Computed values

1. monoclinic Ga4SeS3 [Pm, no. 6], neutral missing Ga atom (site 4 of 4), relative to the pure elements, supercell of 32 atoms: PBE+D4 (remark: doubtful: it includes the strain energy of another functional's geometry) formation energy 2.92 eV
2. monoclinic Cd6SSe5 [Cm, no. 8], neutral missing Cd atom (site 5 of 6), relative to the pure elements, supercell of 24 atoms: PBEsol+D3(BJ) (remark: doubtful: it includes the strain energy of another functional's geometry) formation energy 3.81 eV
3. monoclinic KNa4Cl5 [C2/m, no. 12], neutral missing Cl atom (site 1 of 3), relative to the pure elements, supercell of 30 atoms: DFT (r2SCAN) formation energy 4.92 eV
4. orthorhombic TaNbN2 [Imm2, no. 44], neutral missing Ta atom, relative to the pure elements, supercell of 32 atoms: r2SCAN+rVV10 (remark: doubtful: it includes the strain energy of another functional's geometry) formation energy 4.05 eV
5. cubic FeCuIr4Se8 [F-43m, no. 216], neutral Fe-on-Ir antisite defect, relative to the pure elements, supercell of 28 atoms: MACE-MPA-0 (machine-learned potential) (remark: not the ground state) formation energy 0.15 eV
6. cubic HfPtSi [F-43m, no. 216], neutral missing Si atom, relative to the pure elements, supercell of 24 atoms: DFT (PBEsol) (remark: doubtful: it includes the strain energy of another functional's geometry) formation energy 3.87 eV
7. MnB2 [P6/mmm], neutral Mn vacancy, 24-atom cell, Mn-rich: MACE-MPA-0 (machine-learned potential) formation energy 1.67 eV
8. tetragonal ScInN2 [P4/mmm, no. 123], neutral missing Sc atom, relative to the pure elements, supercell of 32 atoms: DFT (PBE) formation energy 8.47 eV
9. HfZrC2 [P4/mmm], neutral C vacancy (next to 4 Hf and 2 Zr), 32-atom cell, from the pure elements: DFT (r2SCAN) formation energy 1.63 eV
10. tetragonal HfZr2TiO8 [I-4, no. 82], neutral missing O atom (3-fold site), relative to the pure elements, supercell of 24 atoms: DFT (r2SCAN) (remark: doubtful: it includes the strain energy of another functional's geometry) formation energy 6.37 eV
11. Cs2LiIrC6N6 [Fm-3m], neutral N-on-C antisite, 32-atom cell, from the pure elements: MACE-MPA-0 (machine-learned potential) (remark: doubtful: the cell's symmetry or starting geometry may have kept it from a lower structure) formation energy 0.20 eV
12. trigonal Ga2AlSb3 [P3m1, no. 156], neutral missing Al atom, relative to the pure elements, supercell of 24 atoms: DFT (PBE) (remark: doubtful) formation energy 2.07 eV
13. MoSeTe [P-6m2], neutral Se vacancy, 24-atom cell, from the pure elements: r2SCAN+rVV10 (remark: doubtful: it includes the strain energy of another functional's geometry) formation energy 3.59 eV
14. trigonal Ti3O [P-31c, no. 163], neutral missing Ti atom, 48-atom supercell, Ti-rich conditions: r2SCAN+rVV10 formation energy 3.13 eV
15. FeB-type TiSi [Pnma], neutral Ti vacancy, 32-atom cell, Si-rich: DFT (r2SCAN) formation energy 1.87 eV
16. rhombohedral LiSbTi2S6 [R3, no. 146], neutral Li-on-Ti antisite defect (site 2 of 2), relative to the pure elements, supercell of 30 atoms: MACE-MPA-0 (machine-learned potential) formation energy 2.65 eV
17. monoclinic Cd5S2SeTe2 [Cm, no. 8], neutral Se-on-Te antisite defect (site 1 of 2), relative to the pure elements, supercell of 30 atoms: WC (remark: doubtful: it includes the strain energy of another functional's geometry) formation energy -0.54 eV
18. monoclinic HfO2 [P21/c, no. 14], neutral missing O atom (3-fold site), 24-atom supercell, Hf-rich conditions: AM05 (remark: doubtful: it includes the strain energy of another functional's geometry) formation energy 1.26 eV
19. cubic MoOSe [P213, no. 198], neutral missing Se atom, relative to the pure elements, supercell of 24 atoms: DFT (PBEsol) formation energy 1.31 eV
20. delta-MoN [P63mc], neutral O interstitial, 32-atom cell, N-rich: DFT (PBE) formation energy 4.20 eV
21. monoclinic GeSi2N4 [Cc, no. 9], neutral missing N atom (site 4 of 4), relative to the pure elements, supercell of 28 atoms: DFT (PBEsol) formation energy 5.25 eV
22. trigonal Ge6S3Se2Te [P3m1, no. 156], neutral missing Se atom (site 1 of 2), relative to the pure elements, supercell of 36 atoms: DFT (PBE) (remark: doubtful: it includes the strain energy of another functional's geometry) formation energy 2.08 eV
23. orthorhombic P [Cmce, no. 64], neutral native P interstitial, relative to the pure elements, supercell of 48 atoms: PBE+D3(BJ) formation energy 2.09 eV
24. rock-salt YSb [Fm-3m], neutral Sb interstitial, 32-atom cell, Y-rich: PET-MAD-S 1.6 (machine-learned potential) formation energy 7.33 eV
25. rhombohedral Mg2GeSiO6 [R3, no. 146], neutral Si-on-Ge antisite defect, relative to the pure elements, supercell of 40 atoms: DFT (PBE) formation energy -2.86 eV
26. cubic AlSb [F-43m, no. 216], neutral missing Sb atom, 32-atom supercell, Al-rich conditions: vdW-DF (remark: doubtful: it includes the strain energy of another functional's geometry) formation energy 2.70 eV
27. low cristobalite (SiO2), neutral missing Si atom, 24-atom supercell, Si-rich conditions: DFT (PBEsol) formation energy 16.04 eV
28. orthorhombic Ge2Si5 [Imm2, no. 44], neutral interstitial Cu, 28-atom supercell, Si-rich conditions: SCAN (remark: doubtful: it includes the strain energy of another functional's geometry) formation energy 1.49 eV
29. Mg3Zn2O5 [R-3m], neutral Mg-on-Zn antisite, 40-atom cell, from the pure elements: DFT (PBEsol) formation energy -2.86 eV
30. tetragonal ScGa2AlN4 [P-42m, no. 111], neutral Al-on-Sc antisite defect, relative to the pure elements, supercell of 32 atoms: DFT (PBEsol) formation energy 0.00 eV
31. hexagonal TiReSi [P-62m, no. 189], neutral missing Si atom (6-fold site), relative to the pure elements, supercell of 27 atoms: PET-OMat-S (machine-learned potential) formation energy 3.45 eV
32. InAl2N3 [Cm], neutral Al vacancy (site 2 of 4), 36-atom cell, from the pure elements: SevenNet-l3i5+D3(BJ) (machine-learned potential) formation energy 9.65 eV